Computed values

Compound, Case, Method, Remark, Result
a-In-Zn-O (cation ratio In:Zn = 1:1), "Zn atom (with a share of the trapped electrons; neighbours O at 1.98, 2.02 and 2.10 Å; nearest metal In at 2.72 Å; 4.08 Å from the defect) at interstitial H (charge -1; as a hydroxyl; nearest metals Zn at 2.5 Å, Zn at 2.6 Å, Zn at 2.7 Å, In at 2.9 Å and Zn at 3.2 Å)", r2SCAN, "such values missed their lab check; a learned potential made the glass; it may ionize in a larger cell; metals trap two of the electrons, and in HSE06 such forms are almost never as stable as charge +1", QCC C_Q for Zn-67 15.1 MHz; asymmetry parameter of the nuclear quadrupole interaction 0.31
amorphous oxide with a metal composition of In:Ga:Zn = 1:4:1, "Zn atom (bonded to 4 O; 2.98 Å from the defect) at an O vacancy (charge +2; the missing O was bonded to 3 Ga; nearest metals Ga at 2.3 Å, Ga at 2.3 Å, Ga at 2.9 Å, Zn at 3.0 Å and Ga at 3.0 Å)", r2SCAN, "such values missed their lab check; a learned potential made the glass; includes a lasting rearrangement of the glass; the sign means little, as η is near 1", QCC C_Q for Zn-67 10.2 MHz; asymmetry parameter of the nuclear quadrupole interaction 0.97
amorphous Ga-Zn oxide (Ga:Zn = 1:1), "Zn atom (bonded to 5 O; 3.57 Å from the defect) at an O vacancy holding one H (charge -1; as H on metal; the missing O was bonded to 1 Ga and 2 Zn; nearest metals Zn at 1.5 Å, Zn at 2.1 Å, Ga at 2.7 Å, Ga at 2.9 Å and Ga at 3.4 Å)", r2SCAN, such values missed their lab check; a learned potential made the glass; metals trap two of the electrons, QCC C_Q for Zn-67 -14.2 MHz; asymmetry parameter of the nuclear quadrupole interaction 0.41
amorphous oxide with a metal composition of In:Ga:Zn = 2:1:1, "Zn atom (neighbours O at 1.90, 1.92 and 2.15 Å; H at 1.70 Å; nearest metal In at 2.88 Å; 1.7 Å from the defect) at an O vacancy holding one H (charge -1; as H on metal; the missing O was bonded to 3 In and 1 Zn; nearest metals Zn at 1.7 Å, In at 1.9 Å, In at 2.0 Å, In at 2.4 Å and Ga at 3.7 Å)", HSE06 on r²SCAN geometries, "such values missed their lab check; a learned potential made the glass; it may ionize in a larger cell; metals trap two of the electrons, and in HSE06 such forms are almost never as stable as charge +1", QCC C_Q for Zn-67 31.0 MHz; asymmetry parameter of the nuclear quadrupole interaction 0.70
a-In-Zn-O (cation ratio In:Zn = 1:2), "Zn atom (neighbours O at 1.94, 2.03, 2.08, 2.11 and 2.16 Å; nearest metal Zn at 2.68 Å; 2.79 Å from the defect) at interstitial H (charge +1; as a hydroxyl; nearest metals Zn at 2.2 Å, In at 2.5 Å, In at 2.7 Å, Zn at 2.8 Å and Zn at 2.9 Å)", LAK on r²SCAN geometries, such values missed their lab check; a learned potential made the glass, QCC C_Q for Zn-67 -14.3 MHz; asymmetry parameter of the nuclear quadrupole interaction 0.78
a-In-Zn-O (cation ratio In:Zn = 5:1), "Zn atom (bonded to 4 O; 2.98 Å from the defect) at interstitial H (charge -1; as H on metal; nearest metals In at 1.9 Å, In at 2.0 Å, In at 2.8 Å, Zn at 3.0 Å and In at 3.2 Å)", LAK on r²SCAN geometries, such values missed their lab check; a learned potential made the glass; usually not the lowest form at this charge; includes a lasting rearrangement of the glass, QCC C_Q for Zn-67 -21.1 MHz
amorphous oxide with a metal composition of In:Ga:Zn = 2:1:2, "Zn atom (bonded to 4 O at 1.91 to 2.05 Å), quenched sample no. 7, free of defects", HSE06 on r²SCAN geometries, such values missed their lab check; a learned potential made the glass, QCC C_Q for Zn-67 -21.3 MHz
amorphous In-Zn oxide (In:Zn = 1:5), "Zn atom (bonded to 3 O; to 4 O without the defect; 1.90 Å from the defect) at an O vacancy (charge 0; the missing O was bonded to 1 In and 3 Zn; nearest metals Zn at 1.7 Å, Zn at 1.9 Å, Zn at 2.0 Å, In at 2.6 Å and Zn at 3.1 Å)", HSE06 on r²SCAN geometries, such values missed their lab check; a learned potential made the glass; it may ionize in a larger cell, QCC C_Q for Zn-67 -25.5 MHz
amorphous oxide with a metal composition of In:Ga:Zn = 1:1:2, "Zn atom (bonded to 4 O; 3.60 Å from the defect) at an O vacancy (charge +2; the missing O was bonded to 1 Ga and 3 Zn; nearest metals Zn at 2.1 Å, Zn at 2.3 Å, Ga at 2.9 Å, Zn at 2.9 Å and Zn at 3.4 Å)", LAK on r²SCAN geometries, such values missed their lab check; a learned potential made the glass, QCC C_Q for Zn-67 25.1 MHz
amorphous In-Zn oxide (In:Zn = 1:3), "Zn atom (bonded to 4 O at 1.96 to 2.01 Å), defect-free, quenched sample 5", HSE06 on r²SCAN geometries, such values missed their lab check; a learned potential made the glass, QCC C_Q for Zn-67 20.3 MHz
a-Ga-Zn-O (cation ratio Ga:Zn = 1:5), "Zn atom (bonded to 3 O; to 4 O without the defect; 1.86 Å from the defect) at an O vacancy (charge +2; the missing O was bonded to 4 Zn; nearest metals Zn at 1.6 Å, Zn at 1.9 Å, Zn at 2.2 Å, Zn at 2.5 Å and Zn at 3.1 Å)", HSE06 on r²SCAN geometries, such values missed their lab check; a learned potential made the glass; includes a lasting rearrangement of the glass, QCC C_Q for Zn-67 45.3 MHz
amorphous oxide with a metal composition of In:Ga:Zn = 5:1:6, "Zn atom (bonded to 4 O; 2.15 Å from the defect) at an O vacancy holding one H (charge -1; as H on metal; the missing O was bonded to 4 Zn; nearest metals Zn at 1.8 Å, Zn at 1.9 Å, Zn at 2.1 Å, Zn at 2.1 Å and Ga at 3.5 Å)", LAK on r²SCAN geometries, "such values missed their lab check; a learned potential made the glass; it may ionize in a larger cell; metals trap two of the electrons, and in HSE06 such forms are almost never as stable as charge +1", QCC C_Q for Zn-67 36.5 MHz
a-Ga-Zn-O (cation ratio Ga:Zn = 5:1), "Zn atom (bonded to 5 O at 1.95 to 2.11 Å), quenched sample no. 8, free of defects", HSE06 on r²SCAN geometries, "such values missed their lab check; a learned potential made the glass; the sign means little, as η is near 1", QCC C_Q for Zn-67 -12.7 MHz
amorphous In-Ga-Zn oxide (In:Ga:Zn = 2:3:1), "Zn atom (bonded to 4 O at 1.88 to 2.19 Å), defect-free, quenched sample 4", HSE06 on r²SCAN geometries, such values missed their lab check; a learned potential made the glass, QCC C_Q for Zn-67 34.3 MHz
amorphous oxide with a metal composition of In:Ga:Zn = 3:1:1, "Zn atom (bonded to 4 O; 3.61 Å from the defect) (the higher in coupling of 2 such) at an O vacancy holding two H (charge +2; as one H on metal and a hydroxyl; the missing O was bonded to 3 In and 1 Zn; nearest metals In at 2.1 Å, In at 2.2 Å, Zn at 2.7 Å, In at 2.7 Å and Zn at 2.9 Å)", HSE06 on r²SCAN geometries, such values missed their lab check; a learned potential made the glass, QCC C_Q for Zn-67 14.3 MHz
a-Ga-Zn-O (cation ratio Ga:Zn = 1:2), "Zn atom (bonded to 4 O at 1.92 to 2.01 Å), quenched sample no. 7, free of defects", r2SCAN, "such values missed their lab check; a learned potential made the glass; the sign means little, as η is near 1", QCC C_Q for Zn-67 -14.9 MHz; asymmetry parameter of the nuclear quadrupole interaction 0.99
amorphous Ga-Zn oxide (Ga:Zn = 2:1), "Zn atom (bonded to 4 O at 1.89 to 2.41 Å), defect-free, quenched sample 7", HSE06 on r²SCAN geometries, such values missed their lab check; a learned potential made the glass, QCC C_Q for Zn-67 35.4 MHz
low-density amorphous InGaZnO4 (4.75 g/cm³), "Zn atom (bonded to 4 O; 3.41 Å from the defect) at an O vacancy holding two H (charge 0; as two H on metals; the missing O was bonded to 1 In and 3 Zn; nearest metals Zn at 1.8 Å, In at 1.9 Å, Zn at 2.0 Å, Zn at 3.2 Å and Zn at 3.2 Å)", HSE06 on r²SCAN geometries, such values missed their lab check; a learned potential made the glass; includes a lasting rearrangement of the glass, QCC C_Q for Zn-67 27.5 MHz
amorphous oxide with a metal composition of In:Ga:Zn = 3:1:2, "Zn atom (bonded to 4 O; 3.94 Å from the defect) at an O vacancy holding two H (charge 0; as two H on metals; the missing O was bonded to 2 In, 1 Ga and 1 Zn; nearest metals In at 2.0 Å, In at 2.2 Å, Ga at 2.3 Å, Zn at 2.8 Å and Ga at 3.3 Å)", LAK on r²SCAN geometries, such values missed their lab check; a learned potential made the glass; includes a lasting rearrangement of the glass, QCC C_Q for Zn-67 14.4 MHz
amorphous oxide with a metal composition of In:Ga:Zn = 2:1:3, "Zn atom (bonded to 3 O at 1.81 to 2.02 Å), quenched sample no. 5, free of defects", r2SCAN, such values missed their lab check; a learned potential made the glass, QCC C_Q for Zn-67 51.1 MHz; asymmetry parameter of the nuclear quadrupole interaction 0.81
amorphous oxide with a metal composition of In:Ga:Zn = 1:1:4, "Zn atom (bonded to 4 O at 1.93 to 2.04 Å), quenched sample no. 5, free of defects", HSE06 on r²SCAN geometries, such values missed their lab check; a learned potential made the glass, QCC C_Q for Zn-67 19.9 MHz
amorphous In-Ga-Zn oxide (In:Ga:Zn = 1:3:6), "Zn atom (bonded to 4 O at 1.89 to 2.06 Å), defect-free, quenched sample 6", r2SCAN, such values missed their lab check; a learned potential made the glass, QCC C_Q for Zn-67 30.4 MHz; asymmetry parameter of the nuclear quadrupole interaction 0.63
a-In-Zn-O (cation ratio In:Zn = 2:1), "Zn atom (bonded to 4 O; 3.49 Å from the defect) at interstitial H (charge -1; as a hydroxyl; nearest metals Zn at 2.5 Å, Zn at 2.7 Å, In at 2.7 Å, In at 3.0 Å and In at 3.0 Å)", HSE06 on r²SCAN geometries, "such values missed their lab check; a learned potential made the glass; the structure isn't a minimum in HSE06; it may ionize in a larger cell; metals trap two of the electrons, and in HSE06 such forms are almost never as stable as charge +1; includes a lasting rearrangement of the glass", QCC C_Q for Zn-67 -24.4 MHz
amorphous In-Ga-Zn oxide (In:Ga:Zn = 3:2:1), "Zn atom (bonded to 4 O; 2.68 Å from the defect) at interstitial H (charge +1; as a hydroxyl; nearest metals Ga at 2.4 Å, Zn at 2.7 Å, In at 2.7 Å, Ga at 2.8 Å and In at 3.2 Å)", HSE06 on r²SCAN geometries, such values missed their lab check; a learned potential made the glass, QCC C_Q for Zn-67 22.4 MHz